Calculated properties

At the SevenNet-l3i5 (machine-learned potential) level, ordered GaSb₀.₇₅As₀.₂₅ (P-43m) shows a mean atomic volume of 28.0 Å^3/atom.

At the PBE level, Hf₂CrN₃ (P-3m1) shows a magnetic moment of 0.41 Bohr magnetons per atom.